DFT results

Formula & Case & Method & Remark & BE(Zr 3d5/2) relative to E_vac of the surface prior to adsorption (single-line experimental calibration) [eV] \\
\hline
hydroxylated monoclinic ZrO2(-111), with 4.5 bridging OH per nm² & surface Zr atom (bonded to 6 O, and to N of the adsorbate; 1.3 Å below the adsorbate-free surface's top heavy atom) beside the adsorbed product of the step O-H* + O-Hf(NEtMe)3* → (O)2Hf(NEtMe)2* + HNEtMe (earlier: Hf(NEtMe)4 binds at O-H and loses NEtMe as HNEtMe), coverage 0.75 per nm² & PBEsol ΔSCF on r2SCAN+rVV10 geometries & its lab check passed, but had no case like this; its calibration, in a metal, may not carry over; the product may have lower forms; less sure for a transition metal in a compound & 185.68 \\